rev-vdW-DF2 predicts that solid Lu(bipy)(C6H9O2)3 (C6H9O2 has SMILES CCC(=O)C=C(C)[O-]) (molecular crystal, space group P21/c, 4 formula units per primitive cell, hypothetical packing copied from the Er analogue) has a d_avg(Lu–O) of 2.268 Å, a d_avg(Lu–N) of 2.515 Å, a min. intermol. O-H dist. of 2.26 Å, a min. intermol. C-H dist. of 2.60 Å and an intermolecular d_min(H···H) of 2.08 Å.